| compound | symmetry | functional | remark | net moment [μB/atom] |
|---|---|---|---|---|
| rhombohedral Y3TiO6 | R-3 | r2SCAN+U | the magnetic order is undecided | 0.10 |